Computed values

- MgCuPd2 (P4/mmm): PET-OMat-S (machine-learned potential) (remark: without LO-TO splitting) top zone-centre optical mode 280 cm^-1